compound	symmetry	system	method	remark	result	experiment
ordered Ba$_{0.5}$Ca$_{0.5}$O	P-6m2, hexagonal	-	GGA-PBE	without LO-TO splitting	highest optical phonon frequency at Γ 456 1/cm	-
In4N3As	Amm2	+2% biaxial strain in the (010) plane	GGA-PBE	-	maximum first-shell As–neighbour separation r$_{max}$ 2.546 Å; ε$_{zz}$ (z normal to the (010) plane) -1.521 %	-
SrAl$_{2}$TiO$_{6}$	P4/mmm, tetragonal	-	SCAN	-	computed minimum direct energy gap 1.027 eV	-
ordered W$_{0.75}$Mo$_{0.25}$S$_{1.5}$Se$_{0.5}$	Imm2, orthorhombic	-	GFN1-xTB (tight binding)	-	lowest optical phonon frequency at Γ (imaginary shown as negative) 23.69 1/cm	-
AuAgSn$_{3}$	C2, monoclinic	+3% uniaxial strain along [100]	GGA-PBEsol	-	DOS near E$_{F}$ (about ±0.2 eV) 0.375 states/eV per atom; σ$_{uniaxial}$ (tensile > 0) 0.867 GPa	-
MgZn2O3	Cm	+0.75% biaxial strain in the (001) plane	rigid-ion Morse (force field)	-	V/N 12 Å³/atom	-
LN-type ZnSnO$_{3}$	-	-	LDA+U	-	computed minimum direct energy gap 1.612 eV	band gap = 3.4 eV
In4P3As	Cm	-	r2SCAN+D3(BJ)	-	polycrystalline longitudinal sound velocity 4.733 km/s; polycrystalline shear wave velocity 2.570 km/s; Θ$_{D}$ (elastic) 288.0 K	-